DFT results

r²SCAN predicts that CaMo2O5 [P21/m] (-1.5% biaxial strain in the (100) plane) has a longest Ca bond length in the first coordination shell of 2.396 Å and a strain perpendicular to the (100) plane of 1.537 %. r²SCAN gives BaCaIr$_{2}$Ge$_{6}$ [Amm2, no. 38] a longest Ca bond length in the first coordination shell of 3.538 Å. r²SCAN gives CaO2 [Immm] a longest Ca bond length in the first coordination shell of 2.412 Å. r²SCAN gives BaCaZnBi$_{2}$ [Cmc2$_{1}$, no. 36] a longest Ca bond length in the first coordination shell of 3.281 Å. r²SCAN gives Ca$_{4}$H$_{6}$BrCl [C2/m, no. 12] (+1.5% biaxial strain in the (010) plane) a longest Ca bond length in the first coordination shell of 2.730 Å and a strain perpendicular to the (010) plane of -0.926 %. HSE06 predicts that CaMgSeS [Amm2] (-3.6% uniaxial strain along [010]) has a longest Ca bond length in the first coordination shell of 3.017 Å and a ⟨ε$_{⊥}$⟩ of 0.816 %. r²SCAN gives Ca2SnGeSe4 [P2/m] (-1.5% biaxial strain in the (001) plane) a longest Ca bond length in the first coordination shell of 2.985 Å and a strain perpendicular to the (001) plane of 1.292 %. r²SCAN predicts that CaMg5Se6 [C2/m] (+1% biaxial strain in the (100) plane) has a longest Ca bond length in the first coordination shell of 2.897 Å and a strain perpendicular to the (100) plane of -0.569 %. HSE06 gives Ca$_{3}$SiO [Imma, no. 74] (+1% biaxial strain in the (001) plane) a longest Ca bond length in the first coordination shell of 2.385 Å and a strain perpendicular to the (001) plane of -0.439 %. HSE06 predicts that Ca$_{3}$Al$_{2}$As$_{4}$ [C2/c, no. 15] (+2.4% biaxial strain in the (010) plane) has a longest Ca bond length in the first coordination shell of 3.841 Å and a strain perpendicular to the (010) plane of -1.106 %. r²SCAN gives CaGe$_{4}$O$_{9}$ [C2, no. 5] (+1% biaxial strain in the (010) plane) a longest Ca bond length in the first coordination shell of 2.594 Å and a strain perpendicular to the (010) plane of -0.930 %. r²SCAN gives KCaI2Br [P1] (+1% biaxial strain in the (001) plane) a longest Ca bond length in the first coordination shell of 3.213 Å and a strain perpendicular to the (001) plane of -1.070 %. r²SCAN gives Ca2Pb3O8 [C2/m] (at 15 GPa) a longest Ca bond length in the first coordination shell of 2.407 Å and a volume change of -10.89 %. r²SCAN predicts that BaCaMo4O8 [Amm2] (+3.6% uniaxial strain along [001]) has a longest Ca bond length in the first coordination shell of 2.594 Å. HSE06 predicts that Ca$_{2}$SnO$_{4}$ [Pbam, no. 55] (+1.5% biaxial strain in the (001) plane) has a longest Ca bond length in the first coordination shell of 2.827 Å and a strain perpendicular to the (001) plane of -0.769 %. r²SCAN predicts that Ca4PCl5 [C2/m] (-2% uniaxial strain along [100]) has a longest Ca bond length in the first coordination shell of 2.909 Å and a ⟨ε$_{⊥}$⟩ of 0.390 %. HSE06 predicts that CaFeOS [P2$_{1}$, no. 4] (+1.2% biaxial strain in the (100) plane) has a longest Ca bond length in the first coordination shell of 2.317 Å. r²SCAN predicts that Ba$_{3}$CaTe$_{4}$ [Cmmm, no. 65] (+2% biaxial strain in the (001) plane) has a longest Ca bond length in the first coordination shell of 3.417 Å and a strain perpendicular to the (001) plane of -1.411 %. r²SCAN predicts that Ca$_{2}$La$_{4}$CoNi$_{3}$ [Cm, no. 8] (+2% biaxial strain in the (001) plane) has a longest Ca bond length in the first coordination shell of 3.387 Å and a strain perpendicular to the (001) plane of -2.347 %. r²SCAN gives SrCa$_{4}$O$_{5}$ [C2/m, no. 12] (-0.8% biaxial strain in the (001) plane) a longest Ca bond length in the first coordination shell of 2.492 Å and a strain perpendicular to the (001) plane of 0.467 %. HSE06 gives CaIn$_{2}$O$_{4}$ [Cmcm, no. 63] a longest Ca bond length in the first coordination shell of 2.483 Å. r²SCAN gives Ca$_{2}$CuO$_{3}$ [Immm, no. 71] (+2% biaxial strain in the (100) plane) a longest Ca bond length in the first coordination shell of 2.517 Å and a strain perpendicular to the (100) plane of -0.832 %. r²SCAN gives SrCaSb$_{4}$ [P-1, no. 2] a longest Ca bond length in the first coordination shell of 4.202 Å. r²SCAN gives Ca$_{2}$RhCuGa [Imm2, no. 44] (at 1 GPa) a longest Ca bond length in the first coordination shell of 3.555 Å and a volume change of -1.490 %.